1. ordered FeGe1.5Si0.5 [Fmm2]: DFT (PBEsol) unit-cell parameter a 4.844 Å, lattice parameter b 8.128 Å, c-axis lattice parameter 8.164 Å, crystal density 7.391 g/cm³, avg. NN distance r_NN 2.462 Å, d_min(Ge–first shell) 2.478 Å
2. InGaSe3, atomically thin sheet, in-plane uniaxial ε = -1%, ⊥ shortest lattice translation: DFT (PBE) (remark: doubtful) E_vac − E_CBM 5.7 eV
3. ordered CsPbCl1.5I1.5 [Pmm2]: DFT (PBE) average electron effective mass 0.27 mₑ
4. titanium aluminide [P2/m], [001]–[010] shear strain: +1.5%: rev-vdW-DF2 D(E) averaged from about 0.2 eV below to about 0.2 eV above E_F 0.699 states/eV per atom